DFT results

| Crystal | Space group | System | Functional | Remark | Oxygen-17 quadrupole coupling constant (QCC) [MHz] | net spin within the atom's Voronoi cell [electrons] |
|---|---|---|---|---|---|---|
| HfO2 | Pca21 | La_{Hf}, charge +1, spin 1, about C1 symmetry, nucleus: O with 2 Hf at 2.02 to 2.13 Å, 1 O at 2.29 Å and 1 La at 2.49 Å, 2.29 Å from the atom with the most spin | r2SCAN on HSE06 geometries | a lower, rearranged state exists; the defect's images may have set the spin's place; the electron may be partly the host's own | -5.67 | 0.365 |